First-principles data

r²SCAN predicts that Hf<sub>6</sub>Al<sub>6</sub>N (space group #227) has a reflectivity at 450 nm of 52 %, a reflectivity at 550 nm of 51 %, a reflectivity at 633 nm of 49 % and a reflectivity at 650 nm of 50 %.
r²SCAN predicts that V<sub>6</sub>MnIn (space group #200) has an average Bader charge of V of 0.34 e, an average Bader charge of Mn of -0.88 e and an average Bader charge of In of -1.13 e.
r²SCAN gives MoNiRu2 (space group P4/mmm) a CIE L* of 87, an a* (CIELAB colour) of 1, a colour coordinate b* of 0.00 and a CIE 1976 a,b chroma of 1.
r²SCAN+rVV10 gives C<sub>5</sub>H<sub>7</sub>N<sub>3</sub>O<sub>4</sub> (space group #2) a hull distance of 366 meV/atom, a cohesive energy per atom of 4.57 eV atom⁻¹ and a mass per unit volume of 1.64 g/cc.